Computed values

Zr impurity at the Σ5 (310)[001] symmetric tilt grain boundary in face-centered cubic Al, solute swapped for an Al atom 2.4 Å from the plane of the boundary, one per 1.01 nm² of boundary area / DFT-r2SCAN (remark: this method missed its lab check; may depend on the cell's size) / solute segregation energy, referenced to a substitutional site in bulk Al (negative values favour segregation) -0.01 eV